Q: What does r2SCAN give for a neutral Mn vacancy in TiMn2Sb [Fm-3m] (32-atom cell) (remark: doubtful)?
A: The near-Fermi-level density of states (DOS, window half-width ≈ 0.4 eV) is 0.412 states/eV per atom, the spin polarization near E_F is -40.80 %, the M_tot per cell is 37.06 μ_B and the maximum site-projected spin moment is 3.512 μ_B.